BaLaBi (#139) by r2SCAN+rVV10 -> bulk modulus 32.2 GPa